Calculations on S substituting for Mo at the coincidence interface of tetragonal MoSi2(110) with Si-terminated 3C-SiC(111) (one solute atom per 0.71 nm², matched at 4:9 surface cells, rotated by 0.1°, SiC strained by -2% and -2.3%) with RPBE (remark: the same calculation in r2SCAN missed its lab check; an idealized interface, with no sites tried inside the SiC) yield a Rice-Wang change in the work of separation per solute atom (negative if embrittling) (solute on the MoSi2 fracture surface) of -1.67 eV. With rev-vdW-DF2, we obtain for gaseous Zr(C14H25N2)2(NMe2)2 (C14H25N2 has SMILES CC(=NC1CCCCC1)[N-]C1CCCCC1) (from the crystal with space group P21/c, 4 formula units per primitive cell) a dipole moment of 2.23 D and a mean Zr-N bond length of 2.234 Å. With harmonic transition-state theory on r²SCAN+rVV10//rev-vdW-DF2, we obtain for CH3CCH* → CH2CCH* + H* on Cu(111) (remark: the same calculation in rev-vdW-DF2 missed its lab check on barriers) a log10 of the forward rate constant in s⁻¹ (200 °C) of -0.2, a log10 of the forward rate constant in s⁻¹ (300 °C) of 2.1, a log10 of the forward rate constant in s⁻¹ (400 °C) of 3.7, a log10 of the backward rate constant in s⁻¹ (300 °C, per site at unit coverages) of 6.6 and a log10 of the reaction probability per collision from the gas (300 °C) of -0.1. Calculations on an unsupported (112) thin film of I41/amd anatase TiO2 with a thickness of 6 metal-atom layers (with 1 HF taken up on each face per 29 Å² cell) with r²SCAN+rVV10 (remark: not checked against measurements) yield a surface stress along the cell's 5.34 Å edge (positive if tensile) of -0.37 N/m, a surface stress perpendicular to the cell's 5.34 Å edge (positive if tensile) of 0.30 N/m and a magnitude of the shear surface stress along the cell's 5.34 Å edge of 0.00 N/m. Calculations on the aqueous cleavage of the Ge-N bond of Ge(OH)3-NHGeH3 (a cluster model of germanium oxynitride) by HF with H3O⁺ (3 further explicit waters, etchant at 1 mol/L, its parts already together, associative path) with ωB97M-V/SMD//B3LYP-D4 (remark: this method missed its lab check) yield an electronic energy of the reactant complex relative to the separated reactants of -96.4 kJ/mol, an electronic energy of the first transition state relative to the separated reactants (Ge-F forms and H transfer) of -87.8 kJ/mol, an electronic energy of the intermediate relative to the separated reactants (adduct) of -135.5 kJ/mol, an electronic energy of the second transition state relative to the separated reactants (Ge-N breaks) of -73.0 kJ/mol and an electronic energy of the product complex relative to the separated reactants of -145.9 kJ/mol. With B2GP-PLYP-D3(BJ)//ωB97X-D3(BJ), we obtain for the gas-phase ion-pair formation e⁻ + AlH2(CF3) → AlH2⁺ + CF3⁻ + e⁻ (remark: not checked against measurements) a thermochemical threshold energy at 0 K of 8.74 eV. With LDA, we obtain for Mg-Ta co-doped wurtzite GaN with 25% Mg and 12.5% Ta on the cation sites (stress-free, one quasi-random Ga30Mg12Ta6N48 cell, single domain) (remark: the same calculation in r2SCAN+rVV10 missed its lab check) a piezoelectric constant d33 of 7.8 pm/V, a piezoelectric constant d31 of -3.1 pm/V, a piezoelectric constant d15 of -3.8 pm/V and a piezoelectric constant d33,f of a clamped film (along c) of 5.22 pm/V. With HSE06 on r²SCAN+rVV10 geometries, we obtain for NaCl-type GaN with 4.17% Li and 8.33% Zr substitution on the cation sublattice (stress-free, one quasi-random Ga42Zr4Li2N48 cell) (remark: not checked against measurements) a highest filled level relative to the wurtzite phase's (aligned at the anions) of -0.16 eV and a lowest empty level relative to the wurtzite phase's (aligned at the anions) of -0.63 eV. With RPBE//r²SCAN+rVV10, we obtain for the reaction 1/2 S2(g) → S(surface) on clean Mo(110) surface after uptake of 7.2 S atoms/nm² (0.84 nm² cell) (remark: r2SCAN+rVV10 missed its lab check) a mean reaction energy (from zero up to this coverage) of -3.12 eV and a mean reaction energy (from 4.8 per nm² up to this coverage) of -2.76 eV. Calculations on BaCeO3 crystallized in a perovskite lattice (stress-free, space group Pnma, pseudocubic axes a ≤ b ≤ c) with PBEsol on r²SCAN+rVV10 geometries (remark: not checked against measurements) yield a mean Born effective charge of Ba along a of 2.58 e, a mean Born effective charge of Ba along b of 2.73 e, a mean Born effective charge of Ba along c of 2.73 e, a mean Born effective charge of Ce along a of 5.62 e, a mean Born effective charge of Ce along b of 5.59 e and a mean Born effective charge of Ce along c of 5.59 e. Calculations on gaseous ZrCl2 with ωB97M-V//PBE0-D3(BJ) (remark: a ground state's spin is unsure) yield an energy of the broken-symmetry singlet relative to the triplet of 8.9 kJ/mol. With transition-state theory on optB88-vdW//r²SCAN+rVV10, we obtain for the reaction [C2H3O2]* + Mo(NMe2)4 → NMe2* + [C2H3O2]Mo(NMe2)3 (Mo(NMe2)4 = tetrakis(dimethylamido)molybdenum) at a full inhibitor layer of acetic acid (bound by AcOH + NH2* → C2H3O2* + NH3; 4.3 per nm²), less one molecule per cell, on a-Si3N4 with an areal density of 4.3 per nm² for NH2 and 4.3 per nm² for NH (1.16 nm² cell, gas at 10 Pa) (remark: not checked against measurements; an unconfirmed saddle; its edge-sharing tetrahedra may be unusually reactive; one patch of a glass that a learned potential made; the slab has a lower form; with estimated vibrations) a log10 of the net rate per site in s⁻¹, ignoring competing reactions (150 °C) of -20.7, a log10 of the net rate per site in s⁻¹, ignoring competing reactions (250 °C) of -17.7 and a log10 of the net rate per site in s⁻¹, ignoring competing reactions (350 °C) of -15.6.